HfAsO4F (C2/m, #12), neutral interstitial arsenic (As_i), 28-atom cell, from the pure elements
functional: SevenNet-0 (machine-learned potential)
E_f: 1.1 eV

NbOsSb (F-43m, #216), neutral interstitial osmium (Os_i), 24-atom cell, from the pure elements
functional: DFT-PBEsol
remark: doubtful
E_f: 2.9 eV

InGa6Sb7 (Cm, #8), neutral vacancy on the gallium sublattice (V_Ga) (site 4 of 6), 42-atom cell, from the pure elements
functional: r2SCAN+D3(BJ)
remark: doubtful
E_f: 2.4 eV

CdSnSe2 (P-1, #2), neutral vacancy on the tin sublattice (V_Sn) (site 1 of 2), 24-atom cell, from the pure elements
functional: r2SCAN+rVV10
remark: doubtful: it includes the strain energy of another functional's geometry
E_f: 0.8 eV

Ni3In7 (Im-3m, #229), neutral vacancy on the indium sublattice (V_In) (4-fold site), 40-atom cell, Ni-rich
functional: DFT-PBEsol
E_f: 1.8 eV

GaAlPSb (Pm, #6), neutral vacancy on the phosphorus sublattice (V_P) (site 2 of 3), 24-atom cell, from the pure elements
functional: DFT (LDA)
remark: doubtful: it includes the strain energy of another functional's geometry
E_f: 3.5 eV

Au4AgCu2Sn5 (P3m1, #156), neutral silver on the tin site (Ag_Sn) (site 5 of 5), 36-atom cell, from the pure elements
functional: mBEEF
remark: doubtful: it includes the strain energy of another functional's geometry
E_f: 0.6 eV

AuOCl (R-3, #148), neutral chlorine on the gold site (Cl_Au), 36-atom cell, from the pure elements
functional: DFT-HSE06
E_f: 2.7 eV

Ag2SnSe3 (Fdd2, #43), neutral vacancy on the silver sublattice (V_Ag) (site 3 of 3), 24-atom cell, from the pure elements
functional: DFT-PBEsol
E_f: 0.5 eV

La5Ag2In (I4/mcm, #140), neutral vacancy on the lanthanum sublattice (V_La) (14-fold site), 32-atom cell, from the pure elements
functional: DFT-HSE06
remark: doubtful: it includes the strain energy of another functional's geometry
E_f: 1.3 eV

Sc2Ir3Sn2 (R3m), neutral Sc-on-Sn antisite (7-fold site), 28-atom cell, from the pure elements
functional: SOGGA
remark: doubtful: it includes the strain energy of another functional's geometry
E_f: -0.3 eV

HfTiPt2Se8 (C2, #5), neutral titanium on the platinum site (Ti_Pt) (site 1 of 2), 36-atom cell, from the pure elements
functional: r2SCAN+D3(BJ)
E_f: -2.7 eV

ordered In0.625Al0.375As (Cm, #8), neutral vacancy on the arsenic sublattice (V_As) (site 3 of 8), 32-atom cell, from the pure elements
functional: DFT-r2SCAN
E_f: 2.5 eV

Ni6AuCu2Sn3 (I4/mmm), neutral H interstitial, 24-atom cell, from the pure elements
functional: DFT-r2SCAN
E_f: 0.5 eV

CaIrO3-type NaNiF3, neutral vacancy on the fluorine sublattice (V_F) (site 2 of 2), 30-atom cell, from the pure elements
functional: OFR2
remark: not the ground state; doubtful: it includes the strain energy of another functional's geometry
E_f: 4.4 eV

Hf3RhCo2 (P4/mmm, #123), neutral cobalt on the hafnium site (Co_Hf) (8-fold site), 24-atom cell, from the pure elements
functional: DFT-r2SCAN
E_f: 1.7 eV

Fe9O10 (P-1, #2), neutral vacancy on the oxygen sublattice (V_O) (site 3 of 5), 38-atom cell, Fe-rich
functional: DFT-r2SCAN
remark: not the ground state
E_f: 0.7 eV

HfTa2Si2 (P4/mbm, #127), neutral silicon on the hafnium site (Si_Hf), 40-atom cell, from the pure elements
functional: TM
remark: doubtful: it includes the strain energy of another functional's geometry
E_f: 2.9 eV

Ti5TaC5 (P-1, #2), neutral vacancy on the carbon sublattice (V_C) (site 2 of 3), 33-atom cell, from the pure elements
functional: DFT-HSE06
remark: doubtful: it includes the strain energy of another functional's geometry
E_f: 2.4 eV

Cd2Sn3ZnO6 (Cm, #8), neutral vacancy on the cadmium sublattice (V_Cd) (4-fold site), 24-atom cell, from the pure elements
functional: r2SCAN+rVV10
E_f: 2.3 eV

Na4MgSi2Se6 (C2, #5), neutral vacancy on the selenium sublattice (V_Se) (site 1 of 3), 26-atom cell, from the pure elements
functional: DFT (LDA)
remark: doubtful: it includes the strain energy of another functional's geometry
E_f: 2.7 eV

Hf3Fe2Cu (P4/mmm), neutral Cu-on-Fe antisite, 24-atom cell, from the pure elements
functional: MACE-MPA-0 (machine-learned potential)
E_f: 0.5 eV

Cs2Lu2Bi2S (I4/mmm), neutral Cs vacancy, 35-atom cell, from the pure elements
functional: r2SCAN+SOC
E_f: 1.7 eV

CuAsO2, neutral vacancy on the copper sublattice (V_Cu) in a sheet, 32-atom cell, from the pure elements
functional: TM
remark: doubtful: it includes the strain energy of another functional's geometry
E_f: 0.0 eV

TaRhCu2 (I-4m2, #119), neutral vacancy on the copper sublattice (V_Cu) (site 1 of 2), 36-atom cell, from the pure elements
functional: DFT-HSE06
remark: doubtful: it includes the strain energy of another functional's geometry
E_f: 0.8 eV

AgCu2 (I4/mmm), neutral Ag vacancy, 27-atom cell, Cu-rich
functional: r2SCAN+D4
E_f: 1.3 eV

CaLa2SnN (P4/mmm, #123), neutral vacancy on the tin sublattice (V_Sn), 30-atom cell, from the pure elements
functional: r2SCAN-L
remark: doubtful: it includes the strain energy of another functional's geometry
E_f: 4.1 eV

LaCu7O12 (Im-3, #204), neutral lanthanum on the copper site (La_Cu) (6-fold site), 40-atom cell, from the pure elements
functional: DFT-r2SCAN
E_f: -4.3 eV

SrCu4As2 (P42/mnm), neutral Cu vacancy, 28-atom cell, from the pure elements
functional: PET-OMat-S (machine-learned potential)
E_f: 0.5 eV

BaAl4Se7 (Pc, #7), neutral vacancy on the selenium sublattice (V_Se) (site 4 of 7), 24-atom cell, from the pure elements
functional: vdW-DF-C09
remark: doubtful: it includes the strain energy of another functional's geometry
E_f: 2.9 eV

ordered Mg0.75Zn0.25Pt (I4/mmm, #139), neutral platinum on the magnesium site (Pt_Mg) (next to 4 Mg and 8 Pt), 32-atom cell, from the pure elements
functional: MACE-MPA-0 (machine-learned potential)
E_f: 1.2 eV

W3MoS7Se (Pm, #6), neutral interstitial tungsten (W_i), 24-atom cell, from the pure elements
functional: DFT-PBEsol
remark: doubtful: it includes the strain energy of another functional's geometry
E_f: 3.7 eV